DFT results

compound  symmetry  case  method  remark  result
ThGd  Pm-3m, #221  -  LDA+SOC  not the ground state  electronic density of states near the Fermi level (within about 0.2 eV) 2.266 states/eV per atom; average Fermi velocity 2.470 10⁵ m/s; max. atomic spin moment ms 6.846 Bohr magnetons
TaGeSi  I4mm, #107  biaxially strained by -0.75% in the (001) plane  r2SCAN  -  electronic density of states near the Fermi level (within about 0.2 eV) 0.261 states/eV per atom; average Fermi velocity 8.101 10⁵ m/s
TiTaW6  Pmmm, #47  biaxially strained by -0.8% in the (001) plane  SCAN  -  electronic density of states near the Fermi level (within about 0.2 eV) 0.487 states/eV per atom
RhCd2  P4/mmm  +0.8% biaxial strain in the (001) plane  PBEsol  -  electronic density of states near the Fermi level (within about 0.2 eV) 0.380 states/eV per atom; average Fermi velocity 7.148 10⁵ m/s; E(ε) − E(0) 0.888 meV per atom; mean in-plane normal stress in the tension-positive convention 1.158 GPa
NbWSi4  C2/m, #12  -3% equibiaxial strain in (001), other strain components zero  PBEsol  -  electronic density of states near the Fermi level (within about 0.2 eV) 0.258 states/eV per atom; E(ε) − E(0) 44.29 meV per atom; mean in-plane normal stress in the tension-positive convention -17.95 GPa
NbMo3  Cmmm, #65  uniaxial strain ∥ [010]: +2%, transverse dimensions constant  SCAN  -  electronic density of states near the Fermi level (within about 0.2 eV) 0.478 states/eV per atom; average Fermi velocity 7.352 10⁵ m/s
SnSi4C2Ge3  Cm  -  WC  -  electronic density of states near the Fermi level (within about 0.2 eV) 0.117 states/eV per atom
ordered Sn0.5Ge0.5STe0.5Se0.5  -  two-dimensional structure, uniaxially strained in-plane by +3%, normal to a shortest lattice vector  rSCAN  -  electronic density of states near the Fermi level (within about 0.2 eV) 0.247 states/eV per atom
ordered K0.25Na0.75In0.5Al0.5  P-4m2, #115  uniaxially strained by +0.5% along [110]  PBE+D3  -  electronic density of states near the Fermi level (within about 0.2 eV) 0.199 states/eV per atom
MnP-type NiSi  Pnma  -  MS2  -  electronic density of states near the Fermi level (within about 0.2 eV) 0.245 states/eV per atom
ScGe (scandium monogermanide)  Cmcm, #63  biaxially strained by -0.5% in the (100) plane  BLYP  -  electronic density of states near the Fermi level (within about 0.2 eV) 0.522 states/eV per atom; average Fermi velocity 4.148 10⁵ m/s
VMoS2Se2  P-6m2, #187  -  PBE  -  electronic density of states near the Fermi level (within about 0.2 eV) 0.191 states/eV per atom; spin polarisation in the vicinity of the Fermi level -9.14 %; max. atomic spin moment ms 1.062 Bohr magnetons
B2 ruthenium monosilicide  -  -  LDA (VWN)  doubtful  electronic density of states near the Fermi level (within about 0.2 eV) 0.139 states/eV per atom
SrPtSb  P-6m2, #187  +1.5% equibiaxial strain in (0001), other strain components zero  PBE  -  electronic density of states near the Fermi level (within about 0.2 eV) 0.515 states/eV per atom; average Fermi velocity 5.845 10⁵ m/s; E(ε) − E(0) 7.657 meV per atom; mean in-plane normal stress in the tension-positive convention 2.879 GPa
Ta4Ru2N3  C2/m, #12  +1.5% equibiaxial strain in (001), other strain components zero  PBEsol  -  electronic density of states near the Fermi level (within about 0.2 eV) 0.597 states/eV per atom; E(ε) − E(0) 10.83 meV per atom; mean in-plane normal stress in the tension-positive convention 9.210 GPa
NaKCoF4  I4mm, #107  same cell size and shape as NaKMnF4  PBEsol  -  electronic density of states near the Fermi level (within about 0.2 eV) 0.795 states/eV per atom; spin polarisation in the vicinity of the Fermi level -100 %; max. atomic spin moment ms 2.611 Bohr magnetons